SrCa2Ir(001) surface (#63), t_film = 13.8 Å by HSE06 => work function 2.76 eV